{"compound": "m-HfO2", "system": "niobium–zirconium complex (Nb_Hf–Zr_Hf), charge -1, spin 1, about C1 symmetry, nucleus: O with 3 Hf at 2.12 to 2.20 Å and 1 Nb at 2.25 Å, 2.25 Å from the atom with the most spin", "method": "PBEsol on HSE06 geometries", "¹⁷O A_iso [MHz]": 1.94, "anisotropic ¹⁷O hyperfine coupling constant b (A∥ = a + 2b) [MHz]": 1.04, "CQ(¹⁷O) [MHz]": -1.18, "Voronoi atomic spin population ρ [electrons]": 0.050}
{"compound": "palladium at the coincidence-lattice interface of molybdenum (110) with the tantalum-terminated (0001) face of WC-type TaN", "system": "one solute atom per 1.05 nm², matched at 15:14 surface cells, rotated by 0.4°, TaN strained by 1.4% and -0.7%", "method": "RPBE", "remark": "the same calculation in r2SCAN missed its lab check; an idealized interface, with no sites tried inside the TaN", "solute-induced change in the work of separation per solute atom in the Rice-Wang model, solute on the Mo side after fracture (negative = embrittling) [eV]": -0.61}